crystal; symmetry; case; method; remark; result
low-density a-InGaZnO4 (ρ = 5.53 g/cm³); -; "O atom (bonded to 2 In and 1 Zn; 3.30 Å from the defect) at interstitial H (charge +1; as a hydroxyl; nearest metals Ga at 2.5 Å, In at 2.7 Å, In at 2.7 Å, In at 2.8 Å and Zn at 3.1 Å)"; HSE06 on r²SCAN geometries; "such values missed their lab check; a learned potential made the glass"; quadrupole coupling C_Q of ¹⁷O 5.79 MHz
Ir; Fm-3m; W on Ir's site at the top of the slip by 1/6[11-2] on (111); r2SCAN; -; "Bader charge of W (on the site nearest the fault plane) 1.34 e; distance from W to its nearest atom (on the site nearest the fault plane) 2.662 Å; Bader charge of W (far from the fault) 1.36 e; distance from W to its nearest atom (far from the fault) 2.699 Å; relaxation volume (far from the fault) 1.3 Å³"
the gas-phase abstraction MoO2Cl2 + CH3 → MoO2Cl + CH3Cl; -; -; ωB97M-V//ωB97X-D3(BJ); this method missed its lab check on transition metals' reaction enthalpies; "reaction enthalpy at 298 K 44.8 kJ/mol; Gibbs energy of reaction at 100 °C and 1 bar 36.6 kJ/mol; Gibbs energy of reaction at 200 °C and 1 bar 35.0 kJ/mol; Gibbs energy of reaction at 300 °C and 1 bar 33.6 kJ/mol; Gibbs energy of reaction at 400 °C and 1 bar 32.5 kJ/mol"
an interstitial H2 molecule in amorphous In-Ga-Zn oxide (In:Ga:Zn = 2:3:1); -; mean over sites beside voids; HSE06 (relaxed in HSE06); "a learned potential made the glass; not checked against measurements"; "lowest single-hop barrier (charge 0, from H2 to one H on metal and a hydroxyl) 0.63 eV; lowest single-hop barrier (charge 0, H2 moves to another place) 1.01 eV"
Au; No. 225; point defect Al_{Au}; r2SCAN; -; "relaxation volume (216-site supercell) -3.3 Å³; distance from the defect atom to the nearest Au atom 2.86 Å; Bader charge of the Al defect atom 1.79 e"
H interstitial in amorphous In-Ga-Zn-O (In:Ga:Zn = 1:1:4); -; 156-atom cell, configuration 1, Fermi energy at the conduction band edge, ½H2 reference; r2SCAN; "a learned potential made the glass; the activation energy is too high, to judge by measurements"; lowest formation energy plus long-range migration barrier (charge +1) 0.11 eV
α-cristobalite SiO2(101) at a single-silanol coverage of 4.9 groups/nm²; -; "etch step (*O)2SiF2 + FNO(g) → (*O)SiF3 + *ONO (FNO breaking the Si-O back bond; once the site has reacted with 1 HF), periodic slab with a lateral area of 1.63 nm²"; transition-state theory on HSE06-D3(BJ)//r²SCAN+rVV10 with a ωB97M-V cluster correction; "r2SCAN+rVV10 missed its lab check on barriers; a lower path may exist"; "log10 of the rate of crossing the barrier in s⁻¹ (from the gas at 1 Torr, per free site, 25 °C) -3.3; log10 of the rate of crossing the barrier in s⁻¹ (from the gas at 1 Torr, per free site, 250 °C) -1.4; log10 of the rate of crossing the barrier in s⁻¹ (from the gas at 1 Torr, per free site, 600 °C) -0.2; log10 of the rate constant of crossing the barrier in s⁻¹ (from the adsorbed state, 25 °C) 1.0; log10 of the rate constant of crossing the barrier in s⁻¹ (from the adsorbed state, 250 °C) 5.5; log10 of the rate constant of crossing the barrier in s⁻¹ (from the adsorbed state, 600 °C) 7.9"
amorphous Al2O3 with 7.2 OH per nm²; -; inhibitor layer of iodoethane (bound by EtI + H* → C2H5* + HI), 1.11 nm² cell; ωB97M-V//r²SCAN+rVV10; "r2SCAN+rVV10 missed its lab check on layers' densities and losses; one patch of a glass that a learned potential made; the full layer is unfavourable at 200 °C and 100 Pa; the slab has a lower form"; "reaction energy per added molecule (from 3.6 to 4.5 per nm²) 0.46 eV; reaction energy per added molecule (from 4.5 to 5.4 per nm²) 0.77 eV"
amorphous In2O3; -; "O atom (bonded to 4 In; 3.53 Å from the defect) at interstitial H (charge +1; as a hydroxyl; nearest metals In at 2.5 Å, In at 2.5 Å, In at 2.7 Å, In at 2.8 Å and In at 2.9 Å)"; r2SCAN; "such values missed their lab check; a learned potential made the glass"; "quadrupole coupling C_Q of ¹⁷O 1.78 MHz; field-gradient asymmetry η 0.40"
substrate-free film of 6 cation layers cut parallel to (10-10) from a wurtzite-type ZnO crystal (P63mc); -; double-sided adsorption, 3 HF per side per (2×1) cell of 34 Å²; r²SCAN+rVV10; not checked against measurements; "surface stress along the cell's 6.46 Å edge (positive if tensile) 0.38 N/m; surface stress perpendicular to the cell's 6.46 Å edge (positive if tensile) -0.46 N/m; magnitude of the shear surface stress along the cell's 6.46 Å edge 0.04 N/m"
Lu,Ta-codoped polar orthorhombic HfO2 (Pca2₁) with 3.12% Lu and 3.12% Ta on the cation sites; -; zero external stress, one Hf30LuTaO64 SQS supercell, one domain, index 1 for the long axis and 3 for the polar axis, pointing along P relative to fluorite; PBEsol; not checked against measurements; "piezoelectric constant d33 -2.0 pm/V; piezoelectric constant d31 -2.8 pm/V; piezoelectric constant d32 -1.8 pm/V; piezoelectric constant d15 -2.6 pm/V; piezoelectric constant d24 7.7 pm/V; piezoelectric constant d33,f of a clamped film (along c) -3.45 pm/V"
AsF2 + O⁻ channel of DEA to gaseous AsOF2; -; -; B2GP-PLYP-D3(BJ)//ωB97X-D3(BJ); not checked against measurements; thermochemical threshold energy at 0 K 1.80 eV
sinoite (Si2ON2); -; point defect B_{N}; r²SCAN with HSE06 band edges; the host's gap may be too narrow; "transition level above valence band (0/-1) 3.16 eV; transition level below conduction band (0/-1) 3.46 eV; transition level above valence band (-1/-2) 5.20 eV; transition level below conduction band (-1/-2) 1.42 eV"
beta-Si3N4; No. 176; V_{N}–H_{i} center, charge +1, spin 1/2, on the N site with 3 Si at a mean 1.73 Å, about Cs symmetry, nucleus: Si with 3 N at 1.69 to 1.71 Å, 3.1 Å from the atom with the most spin; HSE06; "this charge is never the stable one; the isotropic part lacks core polarization"; "principal ²⁹Si hyperfine value (smallest in size) -194 MHz; principal ²⁹Si hyperfine value (middle in size) -196 MHz; principal ²⁹Si hyperfine value (largest in size) -253 MHz"
tetragonal P4mm PbTiO3(001) ferroelectric capacitor with Pd(001) electrodes under short-circuit boundary conditions; -; 16 cation planes thick, ending in TiO2 below and PbO above, fcc Pd strained to fit the film, abrupt single-domain model, polarized toward the top interface; HSE06 band edges on the r²SCAN+rVV10 line-up; this method missed its lab check; "electron barrier (interface that the polarization points away from) 1.62 eV; electron barrier (interface that the polarization points toward) 1.13 eV; hole barrier (interface that the polarization points away from) 1.30 eV; hole barrier (interface that the polarization points toward) 1.79 eV"
Al4Ca intermetallic; No. 139; point defect V_{Al}, Al site, Wyckoff 4e; r²SCAN + dilute-defect thermodynamics; not checked against measurements; effective formation energy at low temperature (stoichiometric crystal) 0.66 eV